DFT results

- orthorhombic K2Zr2SnO7 (Pnma, #62): r2SCAN shear modulus G 46 GPa, modulus of elasticity 117 GPa
- Li5Ag3Sn4O12 (C2/m), Pd on Ag's site: the study of a defect (r²SCAN+rVV10, against HSE06's band edges) energy of formation of the defect with the Fermi energy at the gap centre, in the growth limit that favours it 1.19 eV
- orthorhombic RbCl·H2O (Pmm2, #25): r²SCAN+rVV10 net magnetic moment μ 0.00 μB/atom
- hexagonal NbRh3(10-11) (P6_3/mmc, #194): r2SCAN γ_surf 2.62 J/m^2